DFT results

amorphous oxide of In and Zn in the atomic ratio 1:2, Zn atom (neighbours O at 1.91, 1.99 and 2.11 Å; H at 1.63 Å; nearest metal Zn at 2.67 Å; 1.63 Å from the defect) at an O vacancy holding one H (charge +1; as H on metal; the missing O was bonded to 1 In and 3 Zn; nearest metals Zn at 1.9 Å, Zn at 1.9 Å, In at 2.4 Å, Zn at 2.8 Å and In at 3.0 Å) | r²SCAN ΔSCF (remark: not checked against measurements; a learned potential made the glass; includes a lasting rearrangement of the glass; without the cell's charged background, about 0.2 eV higher per unit of positive charge) | Zn 2p core-level shift (CLS) from the mean Zn binding energy in the pristine film: 0.44 eV
amorphous oxide of In and Zn in the atomic ratio 2:1, Zn atom (with a share of the trapped electrons; neighbours O at 1.96, 1.99 and 2.08 Å; nearest metal In at 2.82 Å; 4.08 Å from the defect) at interstitial H (charge -1; as a hydroxyl; nearest metals Zn at 2.5 Å, In at 2.5 Å, Zn at 2.5 Å, In at 2.9 Å and Zn at 3.1 Å) | r²SCAN ΔSCF (remark: not checked against measurements; a learned potential made the glass; it may ionize in a larger cell; metals trap two of the electrons, and in HSE06 such forms are almost never as stable as charge +1; without the cell's charged background, about 0.2 eV higher per unit of positive charge) | Zn 2p core-level shift (CLS) from the mean Zn binding energy in the pristine film: -0.09 eV